Simulation summary

When an unsupported (-201) thin film of β-phase (C2/m) Ga₂O₃ with a thickness of 6 cation layers (2×1, each face 1 × (O → 2 Cl) per 45 Å² cell, cell for indices 12.2 × 3.0 × 5.8 Å) is calculated with one-shot HSE06 on r²SCAN+rVV10 orbitals and geometries (remark: not checked against measurements; the k-mesh can miss a band edge), the E_vac − E_VBM averaged over both surfaces is 9.32 eV, the Eea averaged over the two sides is 5.30 eV and the calculated energy band gap (counting any surface states) is 4.02 eV.
When Bi on Ta's site in TaB2 (space group P6/mmm) is calculated with DFT-r2SCAN, the Bader charge on Bi is 1.16 e, the μ(Bi) is 0 Bohr magnetons, the Ω_rel is 11.6 Å^3, the closest Bi-B contact is 2.52 Å and the closest Bi-Ta contact is 3.13 Å.
When an ordered monolayer of the phosphonic acid C4H11O3P (R-PO(OH)2 → RPO3* + H2, R = butyl) on unmodified copper (111) is calculated with rev-vdW-DF2 (remark: not checked against measurements; a small difference, which magnifies errors; at one density or more, the molecules pull a cation off the surface, and may etch it), the differential reaction energy per molecule from 4.55 to 5.21 molecules/nm² (negative = favorable) is 0.7 eV.
When a complex of a niobium-on-hafnium substitution and hydrogen in an interstitial position in monoclinic HfO₂ (space group P2₁/c) (charge state -1, total spin 1/2, approximate point group C1) is calculated with r²SCAN on HSE06 geometries, the total spin population on the H atoms is -0.01 electrons, the total spin population on the Hf atoms is 0.05 electrons, the total spin population on the Nb atoms is 0.77 electrons and the total spin population on the O atoms is 0.19 electrons.
When the reaction SiHCl2* → SiCl2* + H* (decomposition of an adsorbed fragment; the group's H moves to a surface Ge atom that is two bonds from its site) at the two atoms of one dimer (Ge-SiHCl2 and Ge-H) on otherwise clean Si(001)-2×1, with its top layer of Ge (2.36 nm² cell) is calculated with RPBE//r²SCAN+rVV10 (remark: r2SCAN+rVV10 missed its lab check on barriers; a bare dimer is flat rather than buckled in some state; a lower path may exist; a spin crossing wasn't calculated; its electronic state is in doubt; the reference surface relaxed to a lower form), the activation energy barrier (Ea) is 1.33 eV and the energy barrier of the reverse step is 0.32 eV.
We ran r²SCAN+rVV10 on a zirconium-on-aluminum substitution in ordered AlSb₀.₇₅As₀.₂₅ (space group P-43m) (alloy with an ordered atomic arrangement) and found that its number of unpaired electrons (q = +1) is 0.0 and its number of unpaired electrons (q = 0) is 1.
We ran DFT-PBEsol on the band of the O-H stretch of hydrogen-bonded OH bonded to two Al (one mode per cell) at the reacting site after the step O-H* + O-Hf(OH)3* → (O)2Hf(OH)2* + H2O (earlier: HfCl4 binds at O-H and loses Cl as HCl, then H2O replaces the grafted group's Cl with OH, releasing HCl (three times)) on hydroxylated α-Al₂O₃(0001) with a bridging OH density of 15.3 nm⁻² (supercell cross-section 1.4 nm²) (remark: not checked against measurements; the product may have lower forms) and found that its infrared intensity per cell for polarization perpendicular to the surface is 0.1 km/mol.
When an O atom (bonded to 1 Ga and 2 Zn at 1.88 to 1.96 Å) in amorphous gallium-zinc oxide (1:1 Ga:Zn) (pristine, quenched model 4) is calculated with DFT-r2SCAN (remark: such values missed their lab check; a learned potential made the glass), the ¹⁷O NMR quadrupolar coupling parameter C_Q is 4.57 MHz and the electric field gradient asymmetry parameter is 0.12.
We ran PBE0-D3(BJ)/SMD//B3LYP-D4 on the breaking of the Si-O bond of SiH₃-OH with HF as the aqueous etchant (3 added explicit waters, c(etchant) = 1 mol/L, along the associative path) (remark: this method missed its lab check) and found that its second-intermediate free energy referenced to the free reactants (adduct, 25 °C) is 9.2 kJ/mol and its Gibbs free energy of the product complex relative to the separated reactants at 25 °C is 13.6 kJ/mol.
When a Hf atom (bonded to 4 N, and to O of the surface) of intact adsorbed Hf(NMe2)4 on OH/H-terminated AlN(10-10) (one OH on each top-layer Al, one H on each top-layer N) (areal coverage of 1.08 per square nanometer) is calculated with HSE06 ΔSCF on r²SCAN+rVV10 geometries (remark: its lab check passed, but had no case like this; the surface is metastable, as it has a lower form; its calibration, in a metal, may not carry over; at best metastable, as a reacted form is lower; less sure for a transition metal in a compound), the BE(Hf 4f7/2) relative to E_vac of the surface prior to adsorption (single-line experimental calibration) is 19.44 eV.
When an O atom (bonded to 2 In and 1 Ga; 3.94 Å from the defect) at interstitial H (charge -1; as H on metal; nearest metals In at 1.9 Å, In at 2.0 Å, Ga at 3.2 Å, Ga at 3.2 Å and In at 3.5 Å) in amorphous indium-gallium oxide (1:2 In:Ga) is calculated with DFT-r2SCAN (remark: not checked against measurements; a learned potential made the glass; usually not the lowest form at this charge; includes a lasting rearrangement of the glass; without the cell's charged background, about 0.2 eV higher per unit of positive charge; with the core hole its sign may differ), the initial-state O 1s binding energy relative to the average for oxygen in the defect-free film is -0.08 eV and the initial-state O 1s core-level binding energy shift relative to the same atom in the defect-free structure is 0.01 eV.
When Ti(CH3)2Cp2 adsorbed on Si/Ti-terminated C54-TiSi2(131) (axes a < b < c) is calculated with RPBE//rev-vdW-DF2 (remark: the same calculation in rev-vdW-DF2 missed its lab check), the adsorption energy E_ads (negative = bound) is -0.45 eV and the formation energy w.r.t. Ti(s) + CH₄(g) + H₂(g) is 12.88 eV.